Compound	Case	Method	Magnetic moment summed over the atomic spheres of the SiH at 91.21 fs [Bohr magnetons]	Magnetic moment summed over the atomic spheres of the SiH at 120.83 fs [Bohr magnetons]	Magnetic moment summed over the atomic spheres of the SiH at 155.54 fs [Bohr magnetons]
Si(110) surface with every top-layer atom capped by a single H	recoil ejection of SiH from the surface, kick 50° from the outward normal at a random open azimuth to the group SiH as a whole, which has 3 Si-Si bonds to the surface and whose Si lies 1.22 Å below the highest atom, 1.25 nm² cell at 0 K, one trajectory after a recoil of 12.64 eV	r2SCAN molecular dynamics	0.22	0.28	0.28